ZnTe (P42/mnm); DFT-r2SCAN; median energy of optical excitations: 4.732 eV
Sn2BiKO6 (R3); DFT-PBEsol; median energy of optical excitations: 6.552 eV
Xe (Im-3m), under an applied pressure of 1.5 GPa; DFT (LDA); median energy of optical excitations: 9.388 eV
montroydite (HgO) (Pnma); HSE06+BSE; median energy of optical excitations: 5.492 eV
AlGeP (P3m1); HSE06+BSE; median energy of optical excitations: 4.245 eV
ordered HgS0.75Te0.125Se0.125 (Pm); TASK; median energy of optical excitations: 4.031 eV
ZnCa3O4 (Amm2); G0W0+BSE; median energy of optical excitations: 7.300 eV
YInTa2O8 (P2); DFT-r2SCAN; median energy of optical excitations: 8.790 eV